Simulation summary

Calculations on NiCN2 in Cmcm, orthorhombic with HSE12s yield a largest atomic spin magnetic moment of 1.686 μB.
With DFT-r2SCAN, we obtain for a (0001)-oriented PtNi2Sn4 surface in R-3m, rhombohedral (film thickness 8.9 Å) a ⟨d_NN⟩ of 2.602 angstrom, a film thickness measured between the outermost atomic centers of 6.938 angstrom and a smallest interatomic separation of 2.555 angstrom.
Calculations on D022 WNi3 with HISS+SOC yield a theoretical energy gap of 0.00 eV.
Calculations on A15 Mo3Pt with DFT (LDA) yield a D(E) averaged from about 0.4 eV below to about 0.4 eV above E_F of 1.017 states/eV per atom.
Calculations on Pt4Ni in C2/m, monoclinic with DFT-PBEsol yield a cell volume per atom of 14.3 Å3/atom.
With DFT-HSE06, we obtain for a Ge_As center in CuCo2As2O8 in P-1, triclinic (1 out of 8) (remark: doubtful) a theoretical widest band gap in the vicinity of the Fermi level of 1.105 eV.
Calculations on RuCo3 in P-6m2, hexagonal with optPBE-vdW yield a D(E) averaged from about 0.2 eV below to about 0.2 eV above E_F of 1.054 states/eV per atom, a ⟨v_F⟩ of 3.332 10⁵ m/s, a DOS spin polarization near E_F of -20.16 % and a largest atomic spin magnetic moment of 1.591 μB.
With DFT-r2SCAN, we obtain for the (10-11) surface of Ag7In6 in R-3m (14.4 Å film) a ⟨d_NN⟩ of 2.842 angstrom, a film thickness measured between the outermost atomic centers of 14.20 angstrom and a smallest interatomic separation of 2.710 angstrom.
Calculations on a neutral V_Sn center (site 2 of 3) in ScRu3Sn2 in P-3m1, trigonal (36 atoms per supercell) with HSEsol (remark: doubtful) yield a D(E) averaged from about 0.4 eV below to about 0.4 eV above E_F of 0.412 states/eV per atom.
Calculations on Rh5Sn in C2/m, monoclinic with vdW-DF-cx yield a D(E) averaged from about 0.2 eV below to about 0.2 eV above E_F of 1.373 states/eV per atom.
Calculations on a neutral H_i center in Hf3Zr2C5 in I4/mmm, tetragonal (50 atoms per supercell, pure elements as reference) with PET-MAD-S 1.6 (machine-learned potential) yield a formation enthalpy of 0.61 eV.
With r2SCAN+SOC, we obtain for a (100)-oriented HfZrMo surface in I4mm, tetragonal (film thickness 6.7 Å) a D(E) averaged from about 0.2 eV below to about 0.2 eV above E_F of 1.378 states/eV per atom.
With DFT-PBEsol, we obtain for SrAsP2 in Cm, monoclinic a cell volume per atom of 22.3 Å3/atom.
With DFT-r2SCAN, we obtain for a Mg_Na center in K3NaCu2As2 in Pm, monoclinic (1 out of 4) (remark: doubtful) a substitutional energy of 1.02 eV.
With LAK, we obtain for Sn substituting for Se in Ag3NO3Se in R3c (1 in 4) (remark: doubtful: it includes the strain energy of another functional's geometry) a substitutional energy of 0.22 eV.
Calculations on the (110) surface of CaLaYAg in P4mm (7.7 Å film) with DFT-r2SCAN yield a ⟨d_NN⟩ of 3.132 angstrom, a film thickness measured between the outermost atomic centers of 5.235 angstrom and a smallest interatomic separation of 2.977 angstrom.
Calculations on a Mg_Ag center (next to 5 Ag and 7 Al) in Ag4Al5 in C2/m, monoclinic (1 out of 12) with DFT-r2SCAN (remark: doubtful) yield a substitutional energy of -0.05 eV.
Calculations on a (010)-oriented BaMgF4 surface in Cmcm, orthorhombic (film thickness 21.6 Å) with PET-OMAD-S (machine-learned potential) yield a surface formation energy of 0.25 J m⁻².
With DFT-PBEsol, we obtain for Ca5N2Se2 in C2/m, monoclinic a cell volume per atom of 21.2 Å3/atom.
Calculations on a (010) film of VMo3 (approximately 9 Å thick, {110} in cubic notation, with tantalum replacing the outermost vanadium) with DFT-PBEsol yield a ⟨d_NN⟩ of 2.641 angstrom, a thickness d from the bottommost to the topmost atom of 6.659 angstrom and a substituent–host NN distance in the slab of 2.726 angstrom.
With DFT (LDA), we obtain for Mg3Al in Fmmm, orthorhombic a theoretical energy gap of 0.00 eV.
With rMS-RPBEl, we obtain for a neutral N-on-P antisite (next to 4 Al) in In2Al2NP3 in P3m1 (32-atom cell, from the pure elements) (remark: doubtful: it includes the strain energy of another functional's geometry) a formation enthalpy of 0.36 eV.
With DFT-r2SCAN, we obtain for a Ru_Ir center in Ti3Ir2Si3 in Cmcm, orthorhombic (1 out of 12) a D(E) averaged from about 0.4 eV below to about 0.4 eV above E_F of 0.615 states/eV per atom.
Calculations on a (110)-oriented RuCoGa2 surface in Fm-3m, cubic (film thickness 8.3 Å) with DFT-PBEsol yield a D(E) averaged from about 0.2 eV below to about 0.2 eV above E_F of 1.097 states/eV per atom.
Calculations on BaLaFeO4 in I4mm, tetragonal with SevenNet-0 (machine-learned potential) yield a cell volume per atom of 15.2 Å3/atom.
Calculations on a (010)-oriented SrLaCuSe3 surface in P21/m, monoclinic (film thickness 4.1 Å) with DFT-HSE06 yield a theoretical energy gap of 2.84 eV.
With DFT-HSE06, we obtain for a (101)-oriented Sr2CaAu2 surface in P4/mbm, tetragonal (film thickness 11.8 Å) (remark: doubtful: it includes the strain energy of another functional's geometry) a surface formation energy of 0.64 J m⁻².
With r2SCAN+SOC, we obtain for a (10-10)-oriented Ta2NbP3 surface in R32, rhombohedral (film thickness 9.9 Å) (remark: doubtful: it includes the strain energy of another functional's geometry) a surface formation energy of 2.64 J m⁻².
With HSE03, we obtain for an Au_Ag center (site 3 of 3) in AgAl in P3m1, trigonal (Au doping level: 16.7%) a D(E) averaged from about 0.4 eV below to about 0.4 eV above E_F of 0.256 states/eV per atom.
Calculations on a (110)-oriented Cr2FeAl surface in F-43m, cubic (film thickness 4.0 Å) with PBEsol+SOC (remark: doubtful) yield a D(E) averaged from about 0.2 eV below to about 0.2 eV above E_F of 0.934 states/eV per atom, a largest atomic spin magnetic moment of 2.236 μB and a largest magnitude of the atomic orbital moment μ_L of 0.040 μB.
Calculations on a neutral V_Al center (site 1 of 3) in InGa3Al4As8 in C2, monoclinic (32 atoms per supercell, pure elements as reference) with PET-MAD-S 1.6 (machine-learned potential) yield a formation enthalpy of 4.04 eV.
With DFT-PBEsol, we obtain for a (10-10) film of BaSr (thickness ≈ 11 Å, Eu substituted for the outermost Ba) a magnetic moment per atom of 1.24 μ_B/atom.